At the r²SCAN level, In₂Ba₃O₅Se (P4/mmm, no. 123) shows an E_f of -2.34 eV per atom.

According to r2SCAN+rVV10, AlSc₃H (Pm3̄m, no. 221) has an E_f of -0.40 eV per atom.

At the r²SCAN level, GaMg₂B₃ (P3̄m1, no. 164) shows an E_f of -0.16 eV per atom.

According to rev-vdW-DF2, tetragonal double perovskite GaSr₂SbO₆ has an E_f of -2.37 eV per atom.

At the PBE level, La₂BaO₄ (Fd3̄m, no. 227) shows an E_f of -3.17 eV per atom.

At the r²SCAN level, ilmenite-type ZnGeO₃ shows an E_f of -1.76 eV per atom.

According to HSE06+D3, PbCl₂ (P4/nmm, no. 129) has an E_f of -1.27 eV per atom. When PbCl2 (Pnma) is measured, the formation enthalpy is -359.4 kJ/mol (298 K).

At the HSE06 level, Na2HfO3 (C2/m) shows an E_f of -2.68 eV per atom.

At the r²SCAN level, Zr₅Ge₂Si (Cmcm, no. 63) shows an E_f of -0.87 eV per atom.

At the r²SCAN level, Ni4CdAs2 (P42/mnm) shows an E_f of -0.12 eV per atom.

At the r²SCAN level, Ca2MgS3 (P2/m) shows an E_f of -2.12 eV per atom.

At the r2SCAN+rVV10 level, NbLi₃Se₄ (P4̄3m, no. 215) shows an E_f of -1.12 eV per atom.

According to r2SCAN+U, NiRb₂F₆ (Fm3̄m, no. 225) has an E_f of -2.42 eV per atom.

According to r²SCAN, Ba₂Na₈K₂O₇ (P3̄m1, no. 164) has an E_f of -1.60 eV per atom.

According to r²SCAN, PbNi₂Y₅ (I4/mcm, no. 140) has an E_f of -0.41 eV per atom.

According to r2SCAN+rVV10, Mo₂CsAs₂ (I4/mmm, no. 139) (spin polarization neglected) has an E_f of -0.39 eV per atom.